Calculated properties

At the TASK level, LiNbO3-type ZnTiO3 (R3c) shows a computed TASK lowest direct band gap minus fundamental band gap of 0.06 eV.
At the r2SCAN level, a (211) slab of Sr6In2O (No. 225) shows a γ_surf of 0.54 J/m2.
According to r2SCAN, a (100) slab of perovskite GdTiO3 has a γ_surf of 1.33 J/m2.
According to r2SCAN, Y6Zn23 (No. 225) has a formation energy of the most stable exchange antisite pair of 2.04 eV.
At the r2SCAN level, TaNb3 (No. 225) shows a shear modulus μ of 39 GPa and an elastic modulus (E) of 110 GPa.
In experiments on Co2MnAl (Fm-3m), the saturation magnetisation is 0.988 T (bulk). At the r2SCAN level, Co2MnAl (Fm-3m) shows a largest atomic magnetic moment of 2.86 Bohr magnetons, a magnetic polarization J of 1.06 T, an absolute value of the spin polarization at E_F of 37 % and a FM stabilisation energy against the most favourable competing order of 40 meV per magnetic atom.
According to r2SCAN, ScReSi (No. 62) has a ΔH_f of -0.69 eV/atom.
According to r2SCAN, a (103) slab of PdZnIn (No. 62) has a γ_surf of 0.93 J/m2.
At the r²SCAN+rVV10 level, In3Se2S2 (No. 166) shows a magnetization M of 0.00 μB/atom.
According to r²SCAN+rVV10, a (10-13) slab of La2YO3 (No. 164) has a γ_surf of 1.26 J/m2.
At the an optimally tuned hybrid (PBE-based) level, La2B4O9 (No. 2) shows a tuned short-range Hartree–Fock exchange fraction of 29.5 % and a Wannier spread Ω of the orbital used for tuning of 1.32 Å².
According to HSE06, MnW7(P2O7)8 (P-1) has a computed E_gap of 0.95 eV.
At the HSE06 level, BiMnO(AsO4) (No. 2) shows a computed E_gap of 3.50 eV.
At the r²SCAN+rVV10 level, Cs2LiSbCl6 (Fm-3m) shows a mean atomic volume of 28.2 Å^3/atom.
At the vdW-DF3-opt2 level, Bi2Sb2S3 (R-3m) shows a magnetization M of 0.00 μB/atom.
At the r2SCAN level, neutral Va_Te in Zn2InAsTe2 (No. 156) shows a ΔM_tot per vacancy of 0.00 Bohr magnetons.